DFT results

Q: What does HSE06 on r2SCAN geometries give for an O atom (bonded to 1 In and 2 Ga at 1.85 to 2.11 Å) (the lower in coupling of 2 such) in a-InGaO (In:Ga = 1:2) (pristine structure from quench run 5) (remark: such values missed their lab check; a learned potential made the glass)?
A: The quadrupole coupling C_Q of ¹⁷O is 5.73 MHz.

Task: estimate the r2SCAN result for an O atom (bonded to 3 Ga; 2.51 Å from the defect) at an O vacancy (charge 0; the missing O was bonded to 3 Ga; nearest metals Ga at 1.4 Å, Ga at 1.7 Å, Ga at 2.8 Å, Ga at 3.1 Å and Ga at 3.3 Å) in a-InGaO (In:Ga = 1:5) (remark: such values missed their lab check; a learned potential made the glass; includes a lasting rearrangement of the glass).
Answer: quadrupole coupling C_Q of ¹⁷O 6.62 MHz and field-gradient asymmetry η 0.55

Task: estimate the HSE06 on r2SCAN geometries result for an O atom (bonded to 1 In and 2 Ga; 2.91 Å from the defect) at interstitial H (charge -1; as a hydroxyl; nearest metals In at 2.6 Å, Zn at 2.6 Å, In at 2.7 Å, Ga at 2.8 Å and Ga at 3.0 Å) in a-InGaZnO (In:Ga:Zn = 3:2:1) (remark: such values missed their lab check; a learned potential made the glass; it may ionize in a larger cell; metals trap two of the electrons, and in HSE06 such forms are almost never as stable as charge +1).
Answer: quadrupole coupling C_Q of ¹⁷O 4.56 MHz

Task: estimate the HSE06 on r2SCAN geometries result for an O atom (bonded to 1 Ga and 2 Zn; 2.05 Å from the defect) at interstitial H (charge -1; as a hydroxyl; nearest metals Zn at 2.4 Å, Zn at 2.5 Å, Ga at 2.6 Å, Ga at 2.8 Å and Zn at 3.0 Å) in a-GaZnO (Ga:Zn = 1:1) (remark: such values missed their lab check; a learned potential made the glass; metals trap two of the electrons; includes a lasting rearrangement of the glass).
Answer: quadrupole coupling C_Q of ¹⁷O 4.92 MHz

Q: What does HSE06 on r2SCAN geometries give for an O atom (bonded to 3 In and 1 Ga; 2.50 Å from the defect) at an O vacancy holding two H (charge 0; as two H on metals; the missing O was bonded to 4 In; nearest metals In at 2.2 Å, In at 2.2 Å, In at 2.3 Å, In at 2.4 Å and Ga at 3.7 Å) in a-InGaO (In:Ga = 2:1) (remark: such values missed their lab check; a learned potential made the glass)?
A: The quadrupole coupling C_Q of ¹⁷O is -2.45 MHz.

Task: estimate the r2SCAN result for an O atom (bonded to 1 In and 2 Ga at 1.79 to 2.18 Å) in amorphous In-Ga oxide (In:Ga = 1:1) (defect-free, quenched sample 5) (remark: such values missed their lab check; a learned potential made the glass).
Answer: quadrupole coupling C_Q of ¹⁷O 5.09 MHz and field-gradient asymmetry η 0.38

Q: What does LAK on r2SCAN geometries give for an O atom (bonded to 3 Ga; 3.45 Å from the defect) at interstitial H (charge +1; as a hydroxyl; nearest metals Ga at 2.5 Å, Ga at 2.5 Å, Ga at 2.8 Å, Ga at 2.8 Å and In at 3.0 Å) in a-InGaZnO (In:Ga:Zn = 1:4:1) (remark: such values missed their lab check; a learned potential made the glass)?
A: The quadrupole coupling C_Q of ¹⁷O is 6.06 MHz.